mTASK gives Cd₂Be₃MgSe₆ (P1) a mean electron effective mass of 0.28 m_e. HLE16 gives GaFrSSe (P-1) a mean electron effective mass of 1.10 m_e. HISS gives o-silicon diphosphide (Pnma) a mean electron effective mass of 0.51 m_e. WC predicts that ordered Mg₀.₅Zn₀.₅Se (Pmc2₁) has a mean electron effective mass of 0.14 m_e. rVV10 gives AlGaSeS (P3m1) a mean electron effective mass of 0.17 m_e. PBEsol gives Al₂SeS₂ (Cc) (remark: doubtful: it relaxed to a cell whose proportions differ from the given one's by over 8%) a mean electron effective mass of 0.38 m_e. HSE06+D3 predicts that a free-standing 2D crystal of chromium disulfide (CrS₂) (R3m) (1-layer) has a mean electron effective mass of 0.66 m_e. PBEsol predicts that Au4In3SbO8 (R-3m) has a mean electron effective mass of 0.63 m_e. PBEsol+D3(BJ) predicts that AlGaSrS₄ (P4/nbm) has a mean electron effective mass of 0.40 m_e. HLE17 predicts that RhRb₃ClF₅ (Cm) (remark: doubtful) has a mean electron effective mass of 7.06 m_e. WC gives MgSrBaH₆ (P3m1) (remark: doubtful) a mean electron effective mass of 0.41 m_e. r2SCAN predicts that cubic potassium silicofluoride has a mean electron effective mass of 0.56 m_e. r²SCAN+SOC gives SrLaCuSe3 (P21/m) a mean electron effective mass of 0.55 m_e. r2SCAN gives InAl4AsSb4 (Imm2) a mean electron effective mass of 0.19 m_e. HISS predicts that bismuth sulfide bromide (BiSBr) (P2₁/m) has a mean electron effective mass of 0.36 m_e. PBEsol gives Na₄Sr₂Se₃S (Cm) a mean electron effective mass of 0.23 m_e. rVV10 gives a free-standing 2D crystal of ordered GaTe₀.₅S₀.₅ (C2/m) (1-layer) a mean electron effective mass of 0.18 m_e. HISS gives YSbS₃ (P2₁/m) a mean electron effective mass of 0.70 m_e. vdW-DF-cx gives OsCs₂O₂F₄ (C2/m) (remark: doubtful) a mean electron effective mass of 4.26 m_e. PBEsol predicts that Mg₄CaSrO₆ (C2) has a mean electron effective mass of 0.33 m_e. TASK predicts that PdRb₂Br₄Cl₂ (I4/mmm) has a mean electron effective mass of 0.84 m_e. r2SCAN predicts that Zn₂HgS₃ (Fdd2) has a mean electron effective mass of 0.15 m_e. r2SCAN predicts that GaInTeS₅ (P1) has a mean electron effective mass of 1.12 m_e. TPSS gives Ga₅InPAs₅ (Cm) a mean electron effective mass of 0.04 m_e.